Calculated properties

- In2Au(100) surface in No. 129, film thickness 8.9 Å: GGA-PBEsol (remark: doubtful: it includes the strain energy of another functional's geometry) surface formation energy 0.7 J/m^2
- InGaAl2N4 in Cm, (010) surface, 4.9 Å film: DFT-LDA (remark: doubtful: it includes the strain energy of another functional's geometry) surface formation energy 2.2 J/m^2
- MnCu5 in P2/m, (001) surface, 19.0 Å film: GGA-PBE surface formation energy 1.3 J/m^2
- ScYAs2(110) surface in No. 123, film thickness 8.4 Å: GGA-PBEsol surface formation energy 0.8 J/m^2
- LuNaS2(11-20) surface in No. 166, film thickness 7.6 Å: SevenNet-0 (machine-learned potential) surface formation energy 0.8 J/m^2
- ordered Ga0.5Al0.5Sb(010) surface in No. 8, film thickness 5.6 Å: GGA-PBE surface formation energy 0.2 J/m^2
- Na2KAsO4(100) surface in No. 121, film thickness 14.3 Å: DFT-LDA (remark: doubtful: it includes the strain energy of another functional's geometry) surface formation energy 0.7 J/m^2
- ordered Zr0.5Ti0.5Si2(010) surface in No. 11, film thickness 3.6 Å: optB88-vdW (remark: doubtful: it includes the strain energy of another functional's geometry) surface formation energy 1.7 J/m^2
- VPt3 in Pm-3m, (111) surface, 4.5 Å film: r2SCAN meta-GGA (remark: doubtful: it includes the strain energy of another functional's geometry) surface formation energy 1.9 J/m^2
- SnRh(001) surface in No. 198, film thickness 10.2 Å: rSCAN (remark: doubtful: it includes the strain energy of another functional's geometry) surface formation energy 1.0 J/m^2
- W3Ta2Ti(100) surface in No. 10, film thickness 8.4 Å: PET-OMAD-S (machine-learned potential) surface formation energy 3.2 J/m^2
- ZrNbCN in R3m, (11-20) surface, 6.4 Å film: MACE-MPA-0 (machine-learned potential) surface formation energy 2.5 J/m^2
- fluorite-type SrF2(110) surface, film thickness 16.3 Å: PET-MAD-S 1.6 (machine-learned potential) surface formation energy 0.7 J/m^2; vs lab value: SrF2 (fluorite, Fm-3m): surface energy = 0.42 J/m² (controlled cleavage)
- Sc2TiSiO7 in Cm, (010) surface, 4.3 Å film: GGA-PBEsol surface formation energy 1.4 J/m^2
- ZrPtSi in Pnma, (010) surface, 5.9 Å film: GGA-PBEsol (remark: doubtful: it includes the strain energy of another functional's geometry) surface formation energy 2.5 J/m^2
- NbRu2Ti in Fm-3m, (110) surface, 6.6 Å film: GGA-PBEsol surface formation energy 2.5 J/m^2
- Zn4HgSe3Te2(11-20) surface in No. 160, film thickness 6.2 Å: PET-OMAD-S (machine-learned potential) surface formation energy 0.3 J/m^2
- NiPd2IrGe2(001) surface in No. 115, film thickness 12.7 Å: r²SCAN+rVV10 (remark: doubtful: it includes the strain energy of another functional's geometry) surface formation energy 1.6 J/m^2
- NbRu2Al in Fm-3m, (110) surface, 6.4 Å film: r2SCAN meta-GGA (remark: doubtful: it includes the strain energy of another functional's geometry) surface formation energy 2.8 J/m^2
- ordered Mg0.5Zn0.5O(11-20) surface in No. 160, film thickness 8.2 Å: DFT-LDA (remark: doubtful: it includes the strain energy of another functional's geometry) surface formation energy 1.4 J/m^2
- coloradoite (HgTe), (110) face, film thickness 7.1 Å: GGA-PBE surface formation energy 0.1 J/m^2
- BiIn(100) surface in No. 129, film thickness 14.9 Å: GGA-PBE surface formation energy 0.4 J/m^2
- CrCuS2(11-20) surface in No. 160, film thickness 6.9 Å: SCAN (remark: doubtful: it includes the strain energy of another functional's geometry) surface formation energy 0.8 J/m^2
- Zn2Li2PAs(11-20) surface in No. 160, film thickness 8.3 Å: PBE+U (remark: doubtful: it includes the strain energy of another functional's geometry) surface formation energy 0.5 J/m^2
- Zn2CrTe3(010) surface in No. 44, film thickness 19.8 Å: GGA-PBE surface formation energy 0.2 J/m^2
- low cristobalite (SiO2), (001) face, film thickness 5.3 Å: GGA-PBE surface formation energy 1.9 J/m^2; vs lab value: SiO2 (amorphous): mean surface energy = 0.259 J/m² (296 K, surface enthalpy, dried precipitated silica gel, heat of solution calorimetry)
- YbSi(001) surface in No. 63, film thickness 7.7 Å: r²SCAN+rVV10 (remark: doubtful: it includes the strain energy of another functional's geometry) surface formation energy 1.2 J/m^2
- Bi-I(10-11) surface, film thickness 7.6 Å: WC (remark: doubtful: it includes the strain energy of another functional's geometry) surface formation energy 0.4 J/m^2; vs lab value: Bi (phase not stated): mean surface energy = 0.55 J/m² (523 K, approximate value)
- Ni4ZrAs2(001) surface in No. 136, film thickness 7.4 Å: DFT-LDA (remark: doubtful: it includes the strain energy of another functional's geometry) surface formation energy 2.1 J/m^2
- WNb3Ta2C6(100) surface in No. 12, film thickness 14.1 Å: r2SCAN meta-GGA (remark: doubtful: it includes the strain energy of another functional's geometry) surface formation energy 3.1 J/m^2
- MgTe(10-10) surface in No. 186, film thickness 3.9 Å: PBE+D3 (remark: doubtful: it includes the strain energy of another functional's geometry) surface formation energy 0.4 J/m^2
- Li2BiNbO6 in R-3, (11-20) surface, 5.3 Å film: GGA-PBE surface formation energy 0.7 J/m^2